Crystal	Symmetry	Method	Remark	Electronic contribution to the thermal conductivity at 300 K (Wiedemann–Franz law) [W/m·K]	Debye average elastic wave velocity (v<sub>m</sub>) [km/s]	Maximum sound velocity over all directions [km/s]	Slowest speed of sound in any crystal direction [km/s]	Z<sub>ac</sub> (polycrystalline) [MRayl]	Minimum lattice thermal conductivity at 300 K (Cahill model) [W/m·K]
rock-salt thorium monocarbide	Fm-3m, no. 225	DFT-r2SCAN	metallic, and in good metals electrons carry most of the heat	14.00	3.03	4.91	2.55	50.6	0.73